Computed values

Crystal  Case  Theory  Remark  Atoms-in-molecules (AIM) charge on N in the ground state [e]  Final-state Bader charge of N, including the core-hole charge [e]  Adsorbate's uptake of Bader electrons in response to core ionisation (overstates the charge transfer)
amorphous SiO2 surface with OH at an areal density of 4.1 nm⁻²  N atom (in C2H8NOSi; bonded to 2 C and Si) of the adsorbed product of the step O-SiH(NMe2)2* + H2O → O-SiH(NMe2)(OH)* + HNMe2 (earlier: SiH(NMe2)3 binds at O-H and loses NMe2 as HNMe2), at a coverage of 0.69/nm²  r2SCAN on r2SCAN+rVV10 geometries  one small patch, and a learned potential made the glass; the surface is metastable, as it has a lower form; the product may have lower forms  -1.59  -1.34  0.09